amorphous InZnO_x (In/Zn = 2/1), O atom (bonded to 3 In and 2 Zn; 3.61 Å from the defect) at interstitial H (charge -1; as H on metal; nearest metals In at 1.8 Å, Zn at 2.2 Å, Zn at 2.5 Å, In at 2.7 Å and In at 3.0 Å)
functional: LAK on r2SCAN geometries
remark: such values missed their lab check; a learned potential made the glass; usually not the lowest form at this charge; includes a lasting rearrangement of the glass
¹⁷O C_Q: 3.48 MHz

Si-N bond breaking by H2O (NH3-assisted, aqueous, Si3N4 cluster model Si(NHSiH3)2(NH2)-NHSiH3), 3 further explicit waters, etchant at 1 mol/L, associative path
functional: LC-ωPBE-D3(BJ)/SMD//B3LYP-D4
remark: this method missed its lab check; in ωB97M-V/SMD it lies below a neighboring minimum, so is no barrier from that side
free energy of the H-transfer transition state TS4 relative to the isolated reactants at 25 °C: 53.4 kJ/mol

MoSSe bilayer on the AbA BcB-to-AbA CaC sliding path, upper layer Se-Mo-S and lower layer S-Mo-Se (bottom to top), under a vertical pressure of 4 GPa, sites lettered from the bottom, anions in capitals
functional: r2SCAN+rVV10
remark: not checked against measurements
lattice parameter fixed to that of the isolated monolayer: 3.236 angstrom
magnitude of the electrostatic potential step across a lone MoSSe layer on this lattice: 0.741 V
change in the electrostatic potential rise from the vacuum below to the vacuum above: 152.5 mV
2D switchable OOP polarization (half the absolute change in dipole moment per area): 0.675 pC/m
activation energy for interlayer sliding: 35.11 meV per unit cell
areal sliding energy barrier: 3.873 meV/Å^2

Cl-covered Si(100)-p(2×1) with all dimers doubly occupied (one Cl per dimer Si), Cl atom (in Cl2S, which has no bond to the surface; bonded to S; one of 2 alike) of reacted SOCl2 (split into Cl2S (with no bond to the surface) and O (on Si)), coverage 0.85 per nm²
functional: r2SCAN on r2SCAN+rVV10 geometries
remark: other products may be lower
Bader effective charge of chlorine in the ground state: -0.23 e

GaAs (space group F-43m) doped with Sn to 1.4×10²¹ cm⁻³ (6.25% substitution of As), periodic array of neutral dopants, at the undoped r2SCAN lattice, no spin-orbit coupling
functional: TASK on r2SCAN geometries
remark: not checked against measurements
E_F depth below E_V (undoped host in the RBA, same hole density p): 0.364 eV
rigid-band density of states at the Fermi level of the undoped host at the same hole concentration: 6.1e+21 per eV per cm³

extra W atom in porous organosilicate glass (SiCOH) with two methyl groups to three Si, charge +2, mean over cells' lowest sites
functional: r2SCAN meta-GGA
remark: this method missed its lab check; the glass is a bond-switching model
minimum interatomic distance to W: 1.67 angstrom

hydroxylated (101) face of α-cristobalite SiO2 with 4.9 OH nm⁻² present as single silanols, band of the antisymmetric C-H stretch of CH3 bonded to Si (6 modes per cell) at the reacting site before the step O-SiMe3* + AlMe3 → O-AlMe2* + SiMe4 (earlier: SiMe3(NMe2) binds at O-H and loses NMe2 as HNMe2), 1.6 nm² cell
functional: r2SCAN+rVV10
remark: not checked against measurements
per-cell infrared absorption intensity for light polarized normal to the surface: 17 km/mol

amorphous InGaZnO4 (cooled at 270 K/ps), O atom (neighbours Zn at 2.01 Å (which has 4 O), Zn at 2.03 Å (4 O), Zn at 2.03 Å (4 O), In at 2.06 Å (5 O)), defect-free, quenched sample 5, 1 eV broadening, energy scale calibrated to ZnO's measured peak
functional: r2SCAN with half a core hole
remark: not checked against measurements; a learned potential made the glass
O K-edge XAS peak cross-section (1st of 4 peaks): 0.94 Mb
O K-edge XAS intensity at the top of peak 2 of 4 (as a cross section): 0.94 Mb
O K-edge XAS peak height (absolute cross section, 3rd of 4 peaks): 1.18 Mb
σ_peak (O K-edge, peak 4 of 4): 0.46 Mb

amorphous InGaZnO_x (In/Ga/Zn molar ratio 1/3/2), O atom (bonded to 1 Ga and 2 Zn; 3.33 Å from the defect) at an O vacancy with one H 2.1 Å away (charge -1; as H on metal; the missing O was bonded to 1 In, 1 Ga and 1 Zn; the metals nearest to the vacant site are Zn at 1.5 Å, Ga at 1.6 Å, In at 2.4 Å, Ga at 3.1 Å and Zn at 3.3 Å)
functional: r2SCAN meta-GGA
remark: such values missed their lab check; a learned potential made the glass; the structure isn't a minimum in HSE06; metals trap two of the electrons, and in HSE06 such forms are almost never as stable as charge +1
¹⁷O C_Q: 5.49 MHz
quadrupolar asymmetry parameter η_Q: 0.52

CH3C(CH)O(ads) → CH3CO(ads) + CH(ads) on Pt(111)
functional: optB88-vdW//rev-vdW-DF2
remark: not checked against measurements
reaction energy with each species adsorbed separately: -0.54 eV

Se vacancy with added F near the interface of h-BN on monolayer WSe2, 1.6 Å into the monolayer WSe2 from interface 1
functional: r2SCAN+rVV10
remark: one site in one model; includes a wider rearrangement of the stack; not checked against measurements
binding energy E_b referenced to an isolated F atom, positive for a bound state, with the defect charge unchanged at 0: 4.36 eV
binding energy E_b referenced to an isolated F atom, positive for a bound state, with the defect charge unchanged at -1: 4.16 eV
binding energy E_b referenced to an isolated F atom, positive for a bound state, with the defect charge unchanged at -2: 4.16 eV
ΔE_b (positive if bound) vs. a free F atom, E_F = E_v of monolayer WSe2: 5.04 eV
energy to remove the bound F as a free atom, with E_F at mid-gap in monolayer WSe2: 4.36 eV
binding energy (positive if bound) relative to a free F atom, Fermi level at the CBM of monolayer WSe2: 4.16 eV

D1a Ni4W
functional: RPBE
remark: not checked against measurements
combined area of the spin-up and spin-down Fermi surfaces: 24.6 Å⁻²
average Fermi velocity: 2.45 ×10⁵ m/s
g(E_F), electronic density of states per atom at the Fermi level: 1.01 states/(eV atom)

NF3/wz-ZnO(10-10) (clean), coverage 0.75 per nm², reacted: split into NF (on O) and 2 × F (on Zn), 2 F-N bonds opened
functional: HSE06-D3//r2SCAN+rVV10
remark: not checked against measurements; other products may be lower
ΔE_ads, reactive, from the gas phase (exothermic < 0): -2.66 eV

2H-MoSe2 (space group P63/mmc), Bi on Mo's site
functional: HSE06 hybrid DFT
remark: a charge may not be stable; this method missed its lab check
most positive thermodynamically stable charge state: 1 e
lowest stable charge state q: -2 e

amorphous InZnO_x (In/Zn = 5/1), O atom (bonded to 4 In; 3.59 Å from the defect) at an O vacancy holding two H (charge +2; as one H on metal and a hydroxyl; the missing O was bonded to 2 In and 1 Zn; nearest metals Zn at 1.9 Å, In at 2.3 Å, In at 2.5 Å, Zn at 2.7 Å and In at 3.4 Å)
functional: LAK on r2SCAN geometries
remark: such values missed their lab check; a learned potential made the glass
¹⁷O C_Q: 3.19 MHz

cassiterite (SnO2), Ga–N defect pair (Ga_{Sn}–N_{O}), charge -1, spin 1/2, about C2v symmetry, nucleus: Sn with 6 O at 2.04 to 2.07 Å, 4.76 Å from the atom with the most spin
functional: HSE06 hybrid DFT
atomic spin population (Voronoi partitioning): -0.001 electrons
spin-up minus spin-down s occupation in the atom's PAW sphere: -0.001 electrons

orthorhombic Pd2Lu7Te2 (space group Imm2), r2SCAN structure, axes a < c < b
functional: r2SCAN+SOC + Boltzmann transport with a constant mean free path
remark: the same calculation in r2SCAN missed its lab check; so anisotropic that a polycrystal's value can lie far from the mean
ordinary Hall effect (OHE) coefficient in a weak a-axis magnetic field at 295 K (negative for electrons): 7.26 ×10⁻¹⁰ m³/C
weak-field ordinary Hall coefficient at 295 K with the magnetic field along the b axis: -7.19 ×10⁻¹⁰ m³/C
low-field ordinary R_H (295 K, H ∥ c): -5.13 ×10⁻¹⁰ m³/C
direction-averaged ordinary low-field Hall coefficient R_H at 295 K (negative for electrons): -1.69 ×10⁻¹⁰ m³/C

Ge(100)-2×1 saturated with one SH and one H per dimer (SH groups aligned on one side of the row), band of the S-H stretch of weakly hydrogen-bonded SH bonded to Ge (one mode per cell) at the reacting site after the step S-H* + SiMe3(NMe2) → S-SiMe3* + HNMe2, 1.3 nm² cell
functional: DFT (PBEsol)
remark: the product may have lower forms
wave number (harmonic): 2324 cm^-1

formation of RuHBr(CO)4 from Ru(CO)4 and HBr by gas-phase oxidative addition
functional: r2SCAN-D4//ωB97X-D3(BJ)
remark: the same calculation in ωB97M-V missed its lab check on transition metals' reaction enthalpies
Δ_rH(298 K): -150.8 kJ/mol

zircon-type HfSiO4, oxygen divacancy (V_{O}–V_{O}), charge +2, atom: O with 1 Si at 1.66 Å and 2 Hf at 2.09 to 2.27 Å, 2.4 Å from the defect
functional: HSE06 ΔSCF on r2SCAN geometries
remark: such values missed their lab check
O 1s core-electron binding energy shift (ΔCEBE) relative to the pristine lattice: 0.96 eV

threefold-coordinated Ga atom with one dangling bond and three As neighbours, near the interface between HfO2 and GaAs(110), 1.0 Å into the GaAs from interface 2, the lower (110) face of GaAs against HfO2, total charge 0, reaction: Ga• + NH3 → Ga-NH2 + H
functional: r2SCAN+rVV10
remark: one path at one site in one model; the released atom ends up bonded, not free; not checked against measurements
reverse barrier: 0.94 eV

Mo_Si near the a-SiO2/monolayer MoS2 interface, 5.3 Å into the amorphous SiO2 from interface 2, at a site bonded to 4 O
functional: r2SCAN+rVV10
remark: one site in one model; shallow levels aren't counted
thermodynamically stable charge state for a Fermi energy at the VBM of single-layer MoS2: 1 e
lowest-energy charge state when the Fermi level is at the conduction band edge of the MoS2 monolayer: 0.00 e

clean RuO2(110), ordered monolayer of the carboxylic acid C5H10O2 (R-COOH → RCOO* + H*, R = butyl, H* on a surface anion), 5.1 molecules per nm², 2 per cell
functional: rev-vdW-DF2
remark: r2SCAN+rVV10's magnetism here may be an artefact; not every molecule is bonded to the surface; protons moved, so the layer isn't quite the equation's product; without spin, though the layer may be magnetic
gauche defect count of the molecular tails: 0 per cell
average number of molecule–surface bonds: 1 per molecule
avg. bond length, adsorbate O to substrate Ru: 2.08 angstrom

4H-SiC (space group P63mc), C–Mg defect pair (C_{Si}–Mg_{Si}), 4H polytype, charge 0, spin 1, on the hexagonal site of Si and the quasi-cubic site of Si, about C1 symmetry, nucleus: Si with 4 C at 1.86 to 1.89 Å, 1.86 Å from the atom with the most spin
functional: HSE06 hybrid DFT
remark: the ground state is unsure; the isotropic part lacks core polarization
²⁹Si A-tensor principal component of least magnitude: 16.0 MHz
²⁹Si A-tensor principal component of second-largest magnitude: 16.0 MHz
²⁹Si principal hyperfine coupling constant of largest magnitude: 17.1 MHz

unsupported 6-cation-layer (001) slab cleaved from ferroelectric o-Hf0.5Zr0.5O2 (Pca21), polar axis c, Hf and Zr in alternate planes, 1×2 cell, with 2 × (OH⁻ added on the positive face and H⁺ added on the negative face), doped with 1 Be for Hf and 1 O vacancy per 53 Å² cell, dopants in the outermost cation layer at the polarization's positive face
functional: r2SCAN+rVV10
remark: this method missed its lab check; includes a lasting rearrangement of the host; the doped film is only metastable with the dopants in the middle; includes a rearrangement of a face with the dopants in the middle
Be segregation energy relative to the film center, negative when favorable: -1.343 eV per Be

m-ZrO2, Cl–H defect pair (Cl_{O}–H_{i}), charge +1, spin 1/2, on the O site with 3 Zr at a mean 2.09 Å, about C1 symmetry, nucleus: O with 4 Zr at 2.11 to 2.30 Å, 2.11 Å from the atom with the most spin
functional: HSE06 hybrid DFT
remark: this charge is never the stable one
¹⁷O isotropic hyperfine coupling constant: 1.09 MHz
uniaxial hyperfine constant b of the oxygen-17 nucleus (A∥ = a + 2b): -7.71 MHz
¹⁷O C_Q: -0.54 MHz
electric field gradient asymmetry parameter: 0.74
atomic spin population (Voronoi partitioning): 0.074 electrons
p-projected spin magnetization within the atom's PAW sphere: 0.019 electrons

SiH3N(CH3)2* → SiH2N(CH3)2* + H* on Mo-precovered, Si-terminated tetragonal MoSi2(112) (19.4 Mo/nm²), 1.24 nm² cell
functional: harmonic transition-state theory on RPBE//rev-vdW-DF2
remark: the surface itself rearranges; the layer rearranges into a lower form than its reference; an adsorbed state may be short-lived; it may split as it lands; the barrier may be far too high, as the top wasn't joined to the reactant; no saddle, as the path falls straight to the products; may be too fast, as any rise to the separated fragments isn't counted; further bonds break past the saddle
log₁₀ of the forward rate constant k_f (s⁻¹) at 200 °C: 6.6
log₁₀ of the forward rate constant k_f (s⁻¹) at 300 °C: 7.8
log₁₀ of the forward rate constant k_f (s⁻¹) at 400 °C: 8.6

sapphire (Al2O3), Al-site Zr, net spin 0 μB at charge +1 and 1 μB at charge 0
functional: DD-r2SCAN
remark: the carrier changes its orbital on the way; from an extrapolated curve; such barriers missed their lab check, and real ones can be far lower
classical barrier for electron capture at charge state +1 (configuration-coordinate diagram): 0.65 eV

beta-Ga2O3 (space group C2/m), Hf–vacancy defect pair (Hf_{Ga}–V_{O}), on the Ga site with 6 O neighbours at a mean 2.00 Å and the O site with 4 Ga neighbours at a mean 2.01 Å, net spin 1 μB at charge +2 and 0 μB at charge +1, in a metastable form at charge +2 and +1
functional: HISS
remark: one charge is never the lowest (negative U); the pair isn't bound at some charges; this method missed its lab check
(+2/+1) CTL above the VBM: 2.99 eV
(+2/+1) CTL below the CBM: 2.40 eV

amorphous InGaZnO_x (In/Ga/Zn molar ratio 5/1/3), O vacancy holding one H (charge 0; as H on metal; the missing O was bonded to 2 In, 1 Ga and 1 Zn; nearest metals Ga at 2.0 Å, In at 2.1 Å, In at 2.2 Å, Zn at 2.4 Å and In at 3.4 Å)
functional: HSE06 hybrid DFT
remark: not checked against measurements; a learned potential made the glass
energy relative to the average of the states with one more and one fewer electron (positive means this form is never stable): 1.55 eV

the aqueous cleavage of the B-O bond of B(OH)2-OSi(OH)3 (a cluster model of borosilicate glass) by H3PO4, 4 further explicit waters, etchant at 1 mol/L, associative path
functional: ωB97M-V/SMD//B3LYP-D4
remark: this method missed its lab check
Gibbs free energy of the product complex relative to the separated reactants at 25 °C: 30.8 kJ/mol

Ru (space group P63/mmc), C-S pair (interstitial C and S on Ru's site), 96-site supercell, 2.45 Å apart, sharing no host neighbours, C beside 5 Ru
functional: RPBE on rescaled r2SCAN geometries
remark: not checked against measurements; the interaction reaches far, so further shells and periodic images may matter
binding energy E_b (positive values indicate an attractive interaction): 0.462 eV